Simulation summary

| Formula | Case | Theory | Remark | Result |
|---|---|---|---|---|
| OH-terminated α-quartz SiO2(0001) (geminal silanols, 9.7 OH/nm²) | etch step (*O)2SiF2 + CF4(g) → (*O)SiF3 + *OCF3 (CF4 breaking the Si-O back bond), 1.44 nm² surface cell | RPBE//r2SCAN+rVV10 | not checked against measurements | adsorption energy before reaction (negative if bound) 0.16 eV; reaction energy (from the separated reactants to the product) 3.38 eV; reaction energy (from the separated reactants to the product, at the best site found) 2.61 eV |
| pristine am-InGaZnO4 surface | C atom (bonded to 3 H and C; one of 2 alike) of intact adsorbed ZnEt2, surface concentration Γ = 0.86 nm⁻² | r2SCAN on r2SCAN+rVV10 geometries | one small patch, and a learned potential made the glass; at best metastable, as a reacted form is lower | Bader charge of C (ground state) -0.03 e; Bader charge of C (with the core hole, counting its charge) -1.12 e; adsorbate's gain of Bader electrons with the core hole (which overstates the charge transfer) 0.10 |
| monoclinic HfO2 | interstitial H neighboring interstitial H (H(i)–H(i)), net spin moment: 1 μB for charge -1, 0 μB for charge -2, metastable defect configuration for charge -1 | HSE06 hybrid DFT | one charge is never the lowest (negative U); it has rearranged away from the named sites; the pair isn't bound at some charges | mass-weighted displacement ΔQ between the charge states (-1/-2) 3.64 amu^½ Å; largest displacement of an atom between the charge states (-1/-2) 0.52 Å |
| reaction Ru(MeCp)* + O* → Ru* + cyclo[C(CH3)(O)CHCHCHCH]* on Ru(0001) | - | optB88-vdW//rev-vdW-DF2 | the same calculation in rev-vdW-DF2 missed its lab check; only an estimate, as no saddle converged | activation barrier from the separately adsorbed reactants 1.76 eV |